Within harmonic transition-state theory on optB88-vdW//rev-vdW-DF2, RuO4* → RuO3* + O* on Ru(10-15) already carrying 14.8 × 10¹⁴ H adatoms/cm² (periodic surface cell of 1.35 square nanometres) (remark: the same calculation in rev-vdW-DF2 missed its lab check on clean surfaces' barriers; the layer has a lower arrangement that the search missed; may be too fast, as any rise to the separated fragments isn't counted; further bonds break past the saddle) is found to have a log10 of the reaction probability per collision from the gas (300 °C, if the layer doesn't block it) of 0.0.